Calculated properties

Compound & Symmetry & Case & Method & Remark & Result \\
\hline
C40 TaSi2 & P6422 & - & DFT-LDA & - & density of states within about 0.4 eV of the Fermi energy 0.298 states/eV per atom \\
Li3HTeO4 & P21/m & neutral Te vacancy, 36-atom cell & DD-r2SCANH & - & calculated maximum gap around the Fermi energy 5.432 eV; calculated HOMO-LUMO gap 5.432 eV; net spin magnetization integrated over the cell 2 Bohr magnetons; largest single-site spin moment (m$_{max}$) 0.834 Bohr magnetons \\
tetragonal ordered In$_{0.6}$Ga$_{0.4}$P$_{0.8}$As$_{0.2}$ & I$\bar{4}$m2 & Sn incorporated on the In sublattice (next to 2 As and 2 P), substitution level 1/9 & r2SCAN+rVV10 & - & substitution energy E$_{sub}$ 1.5 eV \\
hexagonal LaPtPdIn intermetallic & P$\bar{6}$m2 & Ag incorporated on the Pt sublattice, substitution level 1/8 & HISS & - & density of states within about 0.4 eV of the Fermi energy 0.390 states/eV per atom \\
trigonal Mg$_{3}$Y$_{3}$AuCu$_{2}$ intermetallic & P31m & neutral Cu-site vacancy, vs. pure elements, 27 atoms/cell & r2SCAN+D3(BJ) & - & E$_{f}$ 1.1 eV \\
orthorhombic VMo$_{3}$ intermetallic & Immm & (010) face, 10.9 Å thick film & r2SCAN+SOC & - & work function Φ 4.6 eV \\
orthorhombic Ta$_{5}$VCo$_{10}$ intermetallic & Immm & - & PET-OMat-S (machine-learned potential) & - & V/N 13 A^3/atom \\
monoclinic ordered In$_{0.75}$Ga$_{0.25}$As$_{0.5}$Sb$_{0.5}$ & C2/m & - & HSE & - & density of states within about 0.2 eV of the Fermi energy 0.372 states/eV per atom \\
Rh$_{5}$CoAl$_{4}$ intermetallic & - & film, in (110) orientation,, about 8 Å thick, with copper in place of the outermost aluminum & r²SCAN & - & density of states within about 0.2 eV of the Fermi energy 0.665 states/eV per atom; degree of spin polarisation around E$_{F}$ -14.44 %; largest single-site spin moment (m$_{max}$) 2.436 Bohr magnetons \\
LaPtGa$_{2}$ intermetallic & - & film, in (001) orientation,, thickness ≈ 9 Å, indices referred to the ordered cell, Al substituted for the outermost Ga & r²SCAN & - & work function Φ 4.0 eV \\
braggite PdPt$_{3}$S$_{4}$ & - & neutral Pt-site vacancy (site 1 of 2), vs. pure elements, 32 atoms/cell & GGA-PBEsol & - & E$_{f}$ 2.1 eV \\
rhombohedral Zr$_{2}$VNi$_{3}$ intermetallic & R$\bar{3}$m & - & r²SCAN & - & cell parameter a 5.037 angstrom; lattice parameter c 11.87 angstrom \\
rhombohedral calcium manganese indium sulfide CaMnIn$_{4}$S$_{8}$ & R3m & Ti incorporated on the In sublattice (4-fold site), substitution level 1/8 & PBEsol+DMFT & not the ground state & largest local d moment surviving at long times in the paramagnet 4.514 Bohr magnetons; maximum instantaneous local moment of a d shell 4.556 Bohr magnetons \\
Li4BaSrO4 & C2/m & - & WC & doubtful: it includes the strain energy of another functional's geometry & enthalpy of formation -2.1 eV/atom \\
InGa3Se4 & - & sheet & HISS & doubtful & IP 6.7 eV \\
orthorhombic ordered BaSe$_{0.5}$Te$_{0.5}$ & Pmmn & Cl incorporated on the Se sublattice, substitution level 1/8 & r²SCAN & doubtful & substitution energy E$_{sub}$ 0.2 eV \\
Rb2TiF5 & P4/mmm & Br substituting for F (2-fold site), 1 in 20 & GGA-PBEsol & - & substitution energy E$_{sub}$ 3.3 eV \\
(0001) rhombohedral indium sesquitelluride surface & R$\bar{3}$c & 10.0 Å thick film & TASK & - & conduction band minimum below the vacuum level 5.0 eV \\
(001) tetragonal GeRuSi surface & P4/nmm & 21.5 Å thick film & r2SCAN+SOC & - & calculated bandgap 0.0 eV \\
Sr2CN2F2 & P-3m1 & (11-20) surface, 10.0 Å film & r²SCAN & - & IP 4.1 eV \\
hexagonal Cu$_{4}$GeHf$_{3}$Si & P$\bar{6}$ & - & HSE & doubtful: it includes the strain energy of another functional's geometry & enthalpy of formation -0.5 eV/atom \\
monoclinic NiAuSn$_{3}$ intermetallic & P2$_{1}$/c & (001) face, 8.4 Å thick film & r²SCAN & - & work function Φ 4.3 eV \\
hexagonal CN$_{2}$Nb$_{2}$W & P$\bar{6}$m2 & F incorporated on the N sublattice, substitution level 1/8 & optB88-vdW & - & density of states within about 0.4 eV of the Fermi energy 0.335 states/eV per atom \\
tetragonal ordered K$_{0.75}$Rb$_{0.25}$LiTe & I4mm & - & r²SCAN & doubtful & orientationally averaged effective hole mass (harmonic average) 0.718 m_e \\